DFT results

With r2SCAN, we obtain for ScGa3N4 [Pmn21, No. 31] a net magnetic moment of 0.00 μB/atom. Calculations on Sr7Cu16SnO24 [Pmm2] with r2SCANh yield a net magnetic moment of 0.00 μB/atom. Calculations on ZnGe2O5 [Cmcm, No. 63] with HSE06 yield a net magnetic moment of 0.00 μB/atom. Calculations on Sr24Si7O36(SeO4) [P2, No. 3] with r2SCAN yield a net magnetic moment of 0.00 μB/atom. With PBEsol, we obtain for Y5GaS4 [Cmcm, No. 63] a net magnetic moment of 0.00 μB/atom. Calculations on WSi2N4 [P21/m, No. 11] with r2SCAN yield a net magnetic moment of 0.00 μB/atom. With revTPSS, we obtain for Ti2ZnN [Cmcm, No. 63] a net magnetic moment of 0.00 μB/atom. Calculations on ScBr2 [P63/mmc, No. 194] with r2SCAN+D4 (remark: the magnetic order is undecided) yield a net magnetic moment of 0.00 μB/atom. With HSE06, we obtain for GaAsO4 [Cmcm, No. 63] a net magnetic moment of 0.00 μB/atom. With r2SCAN, we obtain for Tl2Hf7N6 [R-3m, No. 166] a net magnetic moment of 0.00 μB/atom. Calculations on BeGa2SnAs4 [I-42m, No. 121] with r2SCAN yield a net magnetic moment of 0.00 μB/atom. With r2SCAN, we obtain for Mg6ScHf5N12 [P2/m, No. 10] a net magnetic moment of 0.00 μB/atom. With r2SCAN+rVV10, we obtain for Mg2Sn5Se12 [P2/m, No. 10] a net magnetic moment of 0.00 μB/atom. Calculations on Sc2Rh [I4/mmm, No. 139] with r2SCAN yield a net magnetic moment of 0.37 μB/atom. With r2SCAN, we obtain for Zr5TaC6 [C2/c, No. 15] a net magnetic moment of 0.00 μB/atom. With r2SCAN, we obtain for SrIr4Ge4 [P4/mmm, No. 123] a net magnetic moment of 0.00 μB/atom. With r2SCAN, we obtain for MgZn2-type KAu2 a net magnetic moment of 0.00 μB/atom. With HSE06, we obtain for Ba3Cu2Sc2O5Te2 [I4/mmm, No. 139] a net magnetic moment of 0.00 μB/atom. Experimentally, Co0.5Ni0.5 (alloy, Fm-3m) has a saturation moment per atom of 1.14 μB. With r2SCAN, we obtain for CoNi [P4/nmm, No. 129] a net magnetic moment of 1.27 μB/atom. Calculations on Na7BiS2 [I41md, No. 109] with r2SCAN+rVV10 yield a net magnetic moment of 0.00 μB/atom. With r2SCAN+rVV10, we obtain for Hg6SiAs2S2F6 [R3m, No. 160] a net magnetic moment of 0.00 μB/atom. With r2SCAN, we obtain for Pb2Sc4TiO12 [P-1, No. 2] a net magnetic moment of 0.00 μB/atom. With r2SCAN+U, we obtain for KLiNi6Sb2O12 [C2/m] (remark: the magnetic order is undecided) a net magnetic moment of 0.18 μB/atom. With r2SCAN, we obtain for Zr35N36 [P-6m2] a net magnetic moment of 0.00 μB/atom. Calculations on Cu4GeS4 [P21/c, No. 14] with r2SCAN yield a net magnetic moment of 0.00 μB/atom. Calculations on Cu2BeSnS4 [I-4] with HSE06 yield a net magnetic moment of 0.00 μB/atom. Calculations on KAlSi [P4/nmm, No. 129] with r2SCAN yield a net magnetic moment of 0.00 μB/atom. Calculations on Pb7NiAl16Se16S16 [P2] with HSEsol yield a net magnetic moment of 0.00 μB/atom. With r2SCAN, we obtain for ZrTcN3 [Cmcm, No. 63] a net magnetic moment of 0.00 μB/atom. With r2SCANh, we obtain for TlCu6Cd6Al5S18 [Cm, No. 8] a net magnetic moment of 0.00 μB/atom. Calculations on LiMg4Zn2AlO8 [I4/mmm] with r2SCAN+rVV10 yield a net magnetic moment of 0.00 μB/atom. With r2SCAN+rVV10, we obtain for Rb9NaCu2O6 [C2/m] a net magnetic moment of 0.00 μB/atom.